Calculated properties

GGA-PBEsol run on Al2NP [R3m, No. 160] finished: mean atomic volume = 14.9 A^3/atom
r²SCAN run on CdHgZnSe3 [Imm2] finished: mean atomic volume = 27.0 A^3/atom
GGA-PBE run on Co3Hf3GeSi2 [P-62m, No. 189] finished: mean atomic volume = 14.7 A^3/atom
GFN1-xTB (tight binding) run on WMo3S5Se3 [Cm] (remark: doubtful: it relaxed to a cell whose proportions differ from the given one's by over 8%) finished: mean atomic volume = 18.2 A^3/atom
MACE-MPA-0 (machine-learned potential) run on LiHfTeSe [R3m, No. 160], at 8 GPa finished: mean atomic volume = 19.7 A^3/atom
GGA-PBEsol run on ordered Zr0.25Ti0.75Si [Pm, No. 6] finished: mean atomic volume = 15.3 A^3/atom
GGA-PBE run on vanadium tungsten nitride (V2W3N5) [P-6m2, No. 187], -1.2% uniaxial strain along [0001] finished: mean atomic volume = 9.7 A^3/atom
rigid-ion Morse (force field) run on ordered Mg0.6Zn0.4O [R-3m, No. 166], at 2 GPa finished: mean atomic volume = 9.2 A^3/atom
GGA-PBEsol run on Ru-Ir-Cu-Al compound Ru4IrCu3Al6 [Amm2, No. 38], +1.5% biaxial strain in the (001) plane finished: mean atomic volume = 13.3 A^3/atom
GGA-PBEsol run on W3MoGeSi7 [Pm] finished: mean atomic volume = 13.6 A^3/atom
GGA-PBE run on ordered Hf0.5Zr0.5O2 [Pmmn, No. 59], +1.6% uniaxial strain along [001] finished: mean atomic volume = 11.5 A^3/atom
PBE+U run on iron molybdenum oxide (Fe6MoO12) [P1, No. 1] finished: mean atomic volume = 10.6 A^3/atom
r²SCAN run on ordered Sn0.375Ge0.625 [Pm, No. 6], +0.5% biaxial strain in the (001) plane finished: mean atomic volume = 27.7 A^3/atom
SevenNet-0 (machine-learned potential) run on K-Mg-Bi compound KMgBi [P4/nmm, No. 129] finished: mean atomic volume = 35.3 A^3/atom
GGA-PBE run on ordered Mg0.75Zn0.25S [Cmmm, No. 65], at 6 GPa finished: mean atomic volume = 16.6 A^3/atom
SevenNet-l3i5 (machine-learned potential) run on Al2GaPAs2 [P3m1, No. 156], +1% uniaxial strain along [0001] finished: mean atomic volume = 22.7 A^3/atom